We ran DFT-r2SCAN on wurtz-stannite Cu2MnS4Si and found that its specific heat at constant volume at 298 K is 0.518 J g⁻¹ K⁻¹.